First-principles data

[binary-encounter-Bethe (BEB) theory on Hartree-Fock orbitals with an ωB97M-V threshold] gaseous Fe(CO)4(CNMe), name: tetracarbonyl(methyl isocyanide)iron (remark: not checked against measurements; its ionization threshold is unsure; Hartree-Fock's electronic state may differ from DFT's): peak total electron-impact ionization cross section = 19.1 Å², electron energy at the peak of the ionization cross section = 98 eV
[ωB97X-D3(BJ)] gaseous GeCl3NHNH2: dipole moment = 1.15 D